First-principles data

Task: estimate the PBEsol at r2SCAN's lattice result for a phosphorus dopant on an oxygen site in monoclinic HfO2 (No. 14) (q = -1, 3-coordinate O site, point group C1).
Answer: mean distance from P to 2 Hf neighbours (for the defect's P) 2.387 Å